DFT results

* gaseous HfH2F⁻, singlet, anion of: fluorodihydridohafnium: PBE0-D3(BJ)//ωB97X-D3(BJ) relative electronic energy of the triplet (singlet = 0) 0.15 eV
* gaseous NCl2⁺, singlet, cation of: nitrogen dichloride: r²SCAN-D4//ωB97X-D3(BJ) relative electronic energy of the triplet (singlet = 0) 0.37 eV
* gaseous HfCpF, name: (cyclopentadienyl)fluorohafnium: ωB97M-V//ωB97X-D3(BJ) (remark: spin-contaminated) relative electronic energy of the triplet (singlet = 0) 0.28 eV
* gaseous Ru(allyl)2, name: bis(allyl)ruthenium: ωB97M-V//ωB97X-D3(BJ) (remark: a ground state's spin is unsure) relative electronic energy of the triplet (singlet = 0) 0.09 eV
* gaseous Ta(NtBu)F, name: (tert-butylimido)fluorotantalum: B2GP-PLYP-D3(BJ)//ωB97X-D3(BJ) relative electronic energy of the triplet (singlet = 0) 0.29 eV
* gaseous Hf(MeCp)Me(OMe)⁻, singlet, anion of: methoxo(methyl)(methylcyclopentadienyl)hafnium: B2GP-PLYP-D3(BJ)//ωB97X-D3(BJ) (remark: more diffuse functions might bind the anion more) relative electronic energy of the triplet (singlet = 0) 0.55 eV
* gaseous ReO2Br, name: bromodioxorhenium: PBE0-D3(BJ)//ωB97X-D3(BJ) relative electronic energy of the triplet (singlet = 0) 0.23 eV
* gaseous Rh(CO)2⁺, singlet, cation of: dicarbonylrhodium: B2GP-PLYP-D3(BJ)//ωB97X-D3(BJ) (remark: a ground state's spin is unsure) relative electronic energy of the triplet (singlet = 0) 0.08 eV
* gaseous Zr(NMe2)3⁻, singlet, anion of: tris(dimethylamido)zirconium: B2GP-PLYP-D3(BJ)//ωB97X-D3(BJ) (remark: more diffuse functions might bind the anion more) relative electronic energy of the triplet (singlet = 0) 0.66 eV
* gaseous IrO2(OH)2⁻, singlet, anion of: dihydroxodioxoiridium: PBE0-D3(BJ)//ωB97X-D3(BJ) relative electronic energy of the triplet (singlet = 0) 0.14 eV
* gaseous Sc(NH2)2⁻, singlet, anion of: diamidoscandium: PBE0-D3(BJ)//ωB97X-D3(BJ) relative electronic energy of the triplet (singlet = 0) 0.45 eV
* gaseous Rh(CO)(PMe3)⁺, singlet, cation of: carbonyl(trimethylphosphine)rhodium: r²SCAN-D4//ωB97X-D3(BJ) relative electronic energy of the triplet (singlet = 0) 0.77 eV